First-principles data

Compound; Space group; Functional; Remark; Result
orthorhombic InAl2As3; No. 44; GW (G0W0 from PBE); -; computed bandgap energy 1.9 eV
tetragonal Pt4Ni3PdAu4Ga4; No. 107; DFT (LDA); doubtful: it includes the strain energy of another functional's geometry; ΔHf -0.3 eV atom⁻¹